Calculated properties

With r2SCAN+rVV10, we obtain for the (100) surface of ScRh2Si2 (I4/mmm) (5.9 Å film) (remark: doubtful: it includes the strain energy of another functional's geometry) a surface energy of 2.4 J m⁻².